Compound & Symmetry & Method & Result & expt. \\
\hline
TiSc2NiO6 & R3 & r2SCAN+U and HSE06 & high-frequency relative permittivity 4.59; ionic permittivity 14.6; optical index n 2.14; double refraction 0.049; reflectivity below the band gap 0.132; electronic polarizability αe 14.1 Å³ per formula unit & - \\
BeCd3O4 & Pmn21 & r2SCAN & high-frequency relative permittivity 4.94; ionic permittivity 5.50; optical index n 2.22; double refraction 0.007; reflectivity below the band gap 0.144; electronic polarizability αe 14.3 Å³ per formula unit & - \\
In2ZnSe2S2 & C2 & HSE06 & high-frequency relative permittivity 5.94; optical index n 2.44; double refraction 0.039; reflectivity below the band gap 0.175; electronic polarizability αe 26.2 Å³ per formula unit & - \\
GaZnON & Pmc21 & HSE06 & high-frequency relative permittivity 4.51; optical index n 2.12; double refraction 0.038; reflectivity below the band gap 0.129; electronic polarizability αe 6.02 Å³ per formula unit & - \\
Rb2P3 & Fmmm & HSE06 & high-frequency relative permittivity 4.39; optical index n 2.10; double refraction 0.314; reflectivity below the band gap 0.125; electronic polarizability αe 19.7 Å³ per formula unit & - \\
GaMg2BiO6 & R3 & HSE06 & high-frequency relative permittivity 4.25; optical index n 2.06; double refraction 0.004; reflectivity below the band gap 0.120; electronic polarizability αe 13.6 Å³ per formula unit & - \\
AlGa2Sb3 & I-4m2 & r2SCAN and r2SCAN+rVV10 & high-frequency relative permittivity 13.2; ionic permittivity 1.21; optical index n 3.63; double refraction 0.007; reflectivity below the band gap 0.322; electronic polarizability αe 33.0 Å³ per formula unit & - \\
lead zirconate & Cm & HSE06 & high-frequency relative permittivity 5.18; optical index n 2.28; double refraction 0.058; reflectivity below the band gap 0.152; electronic polarizability αe 10.1 Å³ per formula unit & PbZrO3 (Pbam): electronic permittivity 4.8, refractive index 2.16 (at 589 nm, least principal value) \\